Computed values

Nb6MoCo (I4/mmm, tetragonal) by r²SCAN => ωp 5.43 eV, rms electron group velocity at EF 5.33 ×10⁵ m/s, product of resistivity and mean free path 9.72 ×10⁻¹⁶ Ω m², minimum plasma frequency 4.29 eV, ħω_p (max) 5.92 eV, product of resistivity and electron mean free path along the most favourable axis 8.35 ×10⁻¹⁶ Ω m²
La2CoScO6 (Fm-3m, cubic) by r²SCAN+U => electron occupation of the 3d subshell per scandium atom 1.3, occupied Sc 3d band center relative to the valence band maximum -3.22 eV, electron occupation of the 2p subshell per oxygen atom 4.9, occupied O 2p band center relative to the valence band maximum -2.56 eV
Sc3MoO7 (C2221) by r²SCAN+U => electron occupation of the 3d subshell per scandium atom 1.1, occupied Sc 3d band center relative to the valence band maximum -3.62 eV, electron occupation of the 4d subshell per molybdenum atom 3.4, occupied Mo 4d band center relative to the valence band maximum -4.98 eV, electron occupation of the 2p subshell per oxygen atom 4.9, occupied O 2p band center relative to the valence band maximum -3.43 eV
CaIn12Sn6 (R-3, rhombohedral) by r²SCAN => Ca-3d N(EF) per eV per Ca atom 0.43, In-5s N(EF) per eV per In atom 0.11, In-5p N(EF) per eV per In atom 0.32, Sn-5s N(EF) per eV per Sn atom 0.084, Sn-5p N(EF) per eV per Sn atom 0.39
Na4Ge2Se5 (P-1, triclinic) by r²SCAN+rVV10 => elastic tensor component C11 47.9 GPa, elastic tensor component C12 14.9 GPa, elastic tensor component C13 13.9 GPa, elastic tensor component C22 51.7 GPa, elastic tensor component C23 16.4 GPa, elastic tensor component C33 56.4 GPa
Sr2EuSbO6 (R-3) by r²SCAN => atomic volume 14.5 Å³ per atom
LaRh3Si2 (Imma, orthorhombic) by r²SCAN => interband ε2 at 0.5 eV 36, interband ε2 at 0.75 eV 40, interband ε2 at 1 eV 32, interband ε2 at 1.25 eV 25, interband ε2 at 1.5 eV 26, interband ε2 at 2 eV 22
PtSi (P63/mmc, hexagonal) by r²SCAN => absorption cross section per unit volume of a small sphere in water from 400 to 700 nm 18 μm²/μm³, absorption cross section per unit volume of a small sphere in water from 700 to 1350 nm 8.4 μm²/μm³